A Ta atom (in C12H29N3Ta; bonded to 3 N, and to 3 O of the surface) of the adsorbed product of the step O-H* + Ta(NtBu)(NEt2)3 → O-Ta(NtBu)(NEt2)2* + HNEt2 on hydroxylated α-Al2O3(0001), with 15.3 bridging OH per nm² (coverage 0.73 per nm²) was studied in r2SCAN on r2SCAN+rVV10 geometries (remark: the product may have lower forms), where its ground-state Bader charge of Ta equals 2.57 e, its q_Bader(Ta) with the core hole (hole charge included) equals 2.36 e and its extra electrons in the adsorbate's Bader volumes with the core hole relative to the ground state (overestimate of charge transfer) equals 0.30.
Within HSE06 on r2SCAN geometries, an In atom (bonded to 6 O; to 7 O without the defect; 2.41 Å from the defect) at an O vacancy holding two H (charge +2; as one H on metal and a hydroxyl; the missing O was bonded to 1 In and 2 Ga; nearest metals Ga at 2.0 Å, Ga at 2.1 Å, In at 2.4 Å, In at 3.0 Å and Ga at 3.7 Å) in indium gallium oxide (amorphous, 2 In per 1 Ga) (remark: such values missed their lab check, which had only other elements; a learned potential made the glass) is found to have an indium-115 quadrupolar coupling C_Q of -114 MHz.